O solute at the Ir(111)∥bcc-Ta(110) CSL interface, energetically most stable site, one solute per 0.77 nm², matched 6:5 in surface cells, 19.5° rotated, Ta at 0.8% and -1.3% strain
functional: DFT-r2SCAN
remark: an idealized interface, with no sites tried inside the Ta
shortest O-Ta distance from the solute: 2.03 Å
Bader charge of the O solute: -1.38 e
Voronoi volume of the O solute: 11.0 Å³